Calculated properties

At the a fit to the RPA's screening (on r2SCAN's bands) level, LiCaBi in Pnma shows a screening wave vector of 1.13 Å⁻¹.
According to r2SCAN, NiSi3P4 in No. 121 has a modulus of rigidity (G) of 70 GPa and an E of 176 GPa.
At the HSE06 level, GaAlSb2 in R3m shows a computed band gap of 1.00 eV.
According to PBEsol, CaAl2O4 in No. 11 has a total magnetic moment per atom of 0.00 μ_B/atom.
At the rev-vdW-DF2 level, Bi4O4Se3 in Amm2 shows a total magnetic moment per atom of 0.00 μ_B/atom.
According to r2SCAN, the Zr6MnZn5 (110) surface in No. 71 (no spin) has a surface energy of 1.83 J m⁻².
At the HSEsol level, Zn2SiTe4 in No. 82 shows a computed smallest valence-to-conduction band separation at the same k-point of 1.79 eV, a computed band gap including spin-orbit coupling of 1.28 eV, a mass density of 5.55 g/cm³ and an E_compound − E_competing phases of 18 meV/atom.
At the r2SCAN with independent particles and HSE06's gap level, Mg3Ru2O9 in No. 2 shows a difference in optical absorption threshold between polarizations of 0.09 eV, an independent-particle electronic dielectric constant of 6.33, a photovoltaic efficiency limit for an absorber thickness of 30 nm of 14.3 % and an α at λ = 589 nm of 9.21 per μm.
According to r2SCAN, the CdAl4As4S (100) surface in No. 44 has a surface energy of 0.78 J m⁻².
At the HSE06 level, Na3HfTaSi3O12 in No. 9 shows an atomic volume of 13.3 Å^3/atom.
According to r2SCAN, spinel Y2MgTe4 has an EPC constant λ at a p-type doping level of 0.1 holes/atom (r2SCAN) of 0.31, a logarithmic average frequency of the Eliashberg function α²F(ω) from r2SCAN with 0.1 doped holes per atom of 6.3 meV, a superconducting critical temperature Tc at a hole doping of 0.1 per atom (anisotropic theory, r2SCAN) of 0.0 K and a superconducting critical temperature Tc at a hole concentration of 0.1 per atom in r2SCAN of 0.0 K.
According to r2SCAN, La2Cu7Ga3 in No. 10 has an intrinsic resistivity at 300 K of 22.6 μΩ cm.
At the PBEsol, harmonic level, Sc2InSe in No. 194 shows a lowest zone-centre optic phonon wavenumber calculated with PBEsol (negative when imaginary) of 63 cm^-1, a PBEsol wavenumber of the highest mode at q = 0 with no LO-TO correction of 277 cm^-1, a lowest cell-doubling zone-boundary phonon frequency from PBEsol (imaginary frequencies given as negative) of 24 cm^-1, a most negative phonon frequency (PBEsol, 0 if no imaginary modes) of 0 cm^-1, a PBEsol highest phonon frequency ω_max of 277 cm^-1 and an average phonon frequency (PBEsol) of 162 cm^-1.
According to r2SCAN, Pd4Cu in No. 139 has a majority-minus-minority spin polarisation of the current of 16 %, a smallest principal plasma frequency of 5.54 eV, a largest plasma energy ħω_p along any direction of 6.14 eV, a resistivity × mean free path (ρλ) of 7.4 10⁻¹⁶ Ω m², a ρ × λ (best axis) of 6.6 10⁻¹⁶ Ω m² and a worst-axis ρλ product of 9.9 10⁻¹⁶ Ω m².
At the Boltzmann equation in the hybrid HSE06, with Zn's mass set to 24.3 level, ordered Mg0.5Zn0.5S in No. 33 (temperature: 300, grain: 20, mass of: Zn, mass: 24.3) shows an average lattice thermal conductivity at 300 K from the Boltzmann transport equation (HSE06, mass of one element changed) of 26.68 W m⁻¹ K⁻¹, a lattice thermal conductivity along the most conductive direction at 300 K from the Boltzmann transport equation (HSE06, atomic mass of one element changed) of 27.21 W m⁻¹ K⁻¹, a smallest principal value of the HSE06 BTE lattice thermal conductivity tensor at 300 K with the mass of one element artificially altered of 25.90 W m⁻¹ K⁻¹, a HSE06 BTE anisotropy factor of κ_lat (max/min over directions) at T = 300 K with the mass of one atomic species changed of 1.05, a directionally averaged lattice thermal conductivity of the isotopically pure crystal at 300 K from the Boltzmann transport equation using HSE06, with an altered atomic mass for one element of 27.97 W m⁻¹ K⁻¹ and a mean frequency-normalised phonon broadening at 300 K from HSE06 Boltzmann transport with one element's atomic mass artificially changed of 0.69 %.
At the r2SCAN level, CsVN2 in Fd-3m shows a max. principal κL (300 K, BTE, r2SCAN) of 8.24 W m⁻¹ K⁻¹.